r2SCAN+U gives elpasolite-type FeLiK2F6 a proportion of the CTE from γ > 0 modes cancelled by γ < 0 modes at 300 K in r²SCAN+U of 0.0 %.